DFT results

formula, symmetry, case, functional, remark, result
Ag2MnAlS4, C2, -, HSE06, -, largest local spin magnetic moment μ_spin 4.292 μ_B
rhombohedral HfTiZrS₃Se₃, R3, -, rev-vdW-DF2, -, formation enthalpy -1.45 eV/atom
Cr2NiB2, Immm, "Pt substituting for Ni, 1 in 7", HSE06, -, energy of substitution 1.14 eV
rhombohedral CdZn₂S₃, R3m, -, B1WC, -, computed maximum bandgap in the neighbourhood of the Fermi energy 2.533 eV; computed ε(lowest unoccupied) − ε(highest occupied) 2.533 eV
rhombohedral silver phosphate, R3c, "point defect As_P, site fraction 1/8", GGA-PBEsol, -, energy of substitution 3.65 eV
monoclinic AuCuF₆, P2₁/c, -, OFR2, doubtful: the gap is so narrow that the bands may be crossed or inverted, computed minimum direct band gap 0.354 eV
tetragonal RhCo₃Al₄, P4/mmm, "neutral point defect V_Co (site 1 of 2), periodic cell with 32 atoms", SOGGA11, -, largest local spin magnetic moment μ_spin 0.096 μ_B
monoclinic Sb₂STe₂, Pm, "isolated sheet, 2L", r2SCAN+D3(BJ), doubtful, reciprocal of the direction-averaged inverse hole effective mass 1.160 m₀